DFT results

PBEsol predicts that a neutral Mo vacancy (next to 11 Al and 1 Ti) in TiMo2Al8 in Cm (33-atom cell) has a density of states within about 0.4 eV of the Fermi energy of 0.440 states/eV per atom.
LDA gives Y2Pd2Ga3 in C2/m a density of states within about 0.4 eV of the Fermi energy of 0.585 states/eV per atom.
r2SCAN+D3(BJ) gives WVS3Se in Imm2 a density of states within about 0.4 eV of the Fermi energy of 0.135 states/eV per atom, a degree of spin polarisation around EF of -54.15 % and a maximum spin magnetic moment on a single atom of 1.013 μB.
HSE12s predicts that the point defect Pt_Pd (next to 12 Pd) in CoPd3 in P4/mmm (sublattice concentration 1/24) has a density of states within about 0.4 eV of the Fermi energy of 0.308 states/eV per atom, a degree of spin polarisation around EF of -24.71 %, a total spin magnetic moment of the cell of 25.81 μB and a maximum spin magnetic moment on a single atom of 2.589 μB.